Calculated properties

TASK predicts that O on C's site with added H near the interface of nitrided SiO2 on the polar faces of 4H-SiC (depth 6.8 Å into 4H-SiC measured from interface 1, the (0001) Si face of 4H-SiC facing nitrided SiO2) (remark: one site in one model; shallow levels aren't counted; the passivant doesn't stay bonded at the defect) has a stable charge with the Fermi level at the VBM of 4H-SiC of 3 e and a stable charge with the Fermi level at the CBM of 4H-SiC of -1 e.
PBEsol on r2SCAN geometries predicts that one impact of a neutral 25 eV Kr atom on fluorinated (-111) facet of m-HfO2 carrying 18.3 F per nm² (normal incidence, impact parameter 1.14 Å to F (1.0 Å above the top) and 1.30 Å to Hf (0.5 Å below the top), slab at 0 K, at the instant of peak force on the projectile) (remark: not checked against measurements; one trajectory, not a mean) has a potential energy (relative to the slab at rest and the projectile far away) of 11.00 eV.
ωB97M-V//ωB97X-D3(BJ) predicts that gaseous Cr(NH2) (name: amidochromium) (remark: not checked against measurements) has an adiabatic ionization energy of 6.92 eV.
r²SCAN predicts that an In atom (with a share of the trapped electrons; neighbours O at 2.15, 2.24 and 2.32 Å; nearest metal Ga at 2.67 Å; 4.01 Å from the defect) at interstitial H (charge -1; as a hydroxyl; nearest metals Ga at 2.4 Å, In at 2.7 Å, Ga at 2.8 Å, Ga at 3.0 Å and Ga at 3.0 Å) in amorphous In-Ga-Zn oxide (In:Ga:Zn = 3:2:1) (remark: not checked against measurements; a learned potential made the glass; metals trap two of the electrons, and in HSE06 such forms are almost never as stable as charge +1; without the cell's charged background, about 0.2 eV higher per unit of positive charge; with the core hole its sign may differ) has an initial-state In 1s binding-energy shift (relative to its element's mean in the defect-free film) of 0.18 eV and an initial-state In 1s binding-energy shift (relative to the same atom without the defect) of -0.21 eV.
LAK on r2SCAN geometries predicts that an In atom (bonded to 4 O; to 5 O without the defect; 2.02 Å from the defect) at an O vacancy (charge 0; the missing O was bonded to 2 In and 2 Zn; nearest metals Zn at 1.6 Å, Zn at 1.7 Å, In at 2.0 Å, In at 2.3 Å and Ga at 3.3 Å) in amorphous In-Ga-Zn-O (In:Ga:Zn = 5:1:3) (remark: such values missed their lab check, which had only other elements; a learned potential made the glass; the structure isn't a minimum in HSE06) has a quadrupole coupling C_Q of ¹¹⁵In of 195 MHz.
r2SCAN+rVV10 predicts that the reaction SiCl3CH3(g) → SiCl2CH3* + Cl* (dissociative adsorption) at the two atoms of one dimer (bare Si and bare Si) on 3C-SiC(001)-2×1, otherwise covered with H (1.52 nm² surface cell) has a zero-point correction to the activation barrier (from the adsorbed state) of 0.01 eV, a zero-point correction to the transition-state energy (relative to the separated reactants) of 0.03 eV, a zero-point correction to the adsorption energy before reaction of 0.02 eV and a zero-point correction to the reaction energy (from the separated reactants to the product) of 0.07 eV.
r2SCAN ΔSCF on r2SCAN+rVV10 geometries predicts that an F atom (bonded to Ge of the surface; accepting an H bond from F) of reacted F2 (split into HF (with H from the slab, with no bond to the surface) and F (on Ge)) on dimerized Ge(100) (2×1) with a monolayer of H, one on each dimer atom (0.78 nm⁻² coverage) (remark: not checked against measurements; other products may be lower) has a core-level F 1s binding-energy shift (relative to F bonded to F in gaseous F2) of -7.35 eV, an initial-state part of the F 1s shift (relative to F bonded to F in gaseous F2) of -3.56 eV and a final-state (screening) part of the F 1s shift (relative to F bonded to F in gaseous F2) of -3.79 eV.
PBEsol on HSE06 geometries predicts that Si-site Mn (Mn_Si) in zinc blende Si0.5Ge0.5 (F-43m) (an ordered alloy, charge +1, spin 1, about Td symmetry, nucleus: Ge with 3 Si at 2.39 Å and 1 Mn at 2.51 Å, 2.51 Å from the atom with the most spin, mean of 4 alike) (remark: may be spin-contaminated; the isotropic part lacks core polarization) has an isotropic ⁷³Ge hyperfine coupling a of 13.5 MHz and an axial ⁷³Ge hyperfine coupling b (A∥ = a + 2b) of 3.11 MHz.
ωB97X-D3(BJ) gives the reaction in which gaseous WCl6 and Al(N(CH3)2)3 swap ligands to produce gaseous W(N(CH3)2)Cl5 and Al(N(CH3)2)2Cl a W-N distance (new bond in the first product) of 1.92 Å, a W-N Mayer bond order (new bond in the first product) of 1.31, a Hirshfeld charge on the W in the first product of 0.58 e, a Al-Cl distance (new bond in the second product) of 2.10 Å, a Al-Cl Mayer bond order (new bond in the second product) of 1.13 and a Hirshfeld charge on the Al in the second product of 0.57 e.
r²SCAN gives a Ga atom (bonded to 5 O; 3.85 Å from the defect) at interstitial H (charge -1; as H on metal; nearest metals Zn at 1.6 Å, Zn at 1.7 Å, Zn at 2.5 Å, Zn at 3.0 Å and Ga at 3.0 Å) in a-GaZnO (Ga:Zn = 1:5) (remark: not checked against measurements; a learned potential made the glass; usually not the lowest form at this charge; includes a lasting rearrangement of the glass; without the cell's charged background, about 0.2 eV higher per unit of positive charge; with the core hole its sign may differ) an initial-state Ga 1s binding-energy shift (relative to its element's mean in the defect-free film) of 0.12 eV and an initial-state Ga 1s binding-energy shift (relative to the same atom without the defect) of -0.10 eV.
r2SCAN+rVV10 predicts that a C atom (bonded to 3 H and C) of intact adsorbed BuNH2 on hydroxylated (-111) surface of monoclinic ZrO2 with 4.5 bridging OH groups per nm² (0.75 nm⁻² coverage) (remark: a bond of the surface opens) has a bond length C-H of 1.09 Å, a bond length C-C of 1.52 Å and a height above the adsorbate-free surface's top heavy atom of 2.2 Å.
transition-state theory on RPBE with PBEsol's prefactor gives a single Ni adatom on Pt(111) under 1.5% of biaxial tension (remark: not checked against measurements) a rate per path of hopping in the easiest direction (25 °C) of 8.3e+08 s⁻¹, a rate per path of hopping in the easiest direction (100 °C) of 4.5e+09 s⁻¹, a rate per path of hopping in the easiest direction (250 °C) of 3e+10 s⁻¹ and a rate per path of hopping in the easiest direction (400 °C) of 8.8e+10 s⁻¹.
r2SCAN ΔSCF on r2SCAN+rVV10 geometries gives a C atom (bonded to 2 O, and to N of the surface) of intact adsorbed CO2 on pristine GaN (10-10) facet (1.01 nm⁻² coverage) (remark: not checked against measurements) an initial-state part of the C 1s shift (relative to C bonded to 2 O in gaseous CO2) of -0.39 eV.
r2SCAN+rVV10 gives HBr on an otherwise clean Ag(111) surface (intact molecule, surface coverage 0.87 nm^-2) (remark: this method missed its lab check) an adsorption energy (negative if bound) of -0.30 eV.
HSE06-D3(BJ)//r2SCAN+rVV10 gives the reaction In(OiPr)* + F* + iPrOH(g) → In(OiPr)2* + HF(g) at a top In atom (originally bonded to 6 F) on InF3(01-12) (1.17 nm² cell) (remark: not checked against measurements; a state may be metastable) a reaction energy of the ligand's uptake of 0.25 eV.
r2SCAN+rVV10 gives isolated Ag_ad on Cu(100) (biaxial tension, ε = 3%) a distance to the nearest Cu atom (at its lowest site) of 2.56 Å, a height above the clean surface's outermost atom (at its lowest site) of 1.77 Å, a Bader charge (at its lowest site) of -0.07 e and a magnitude of its Hirshfeld spin moment (at its lowest site) of 0.00 μB.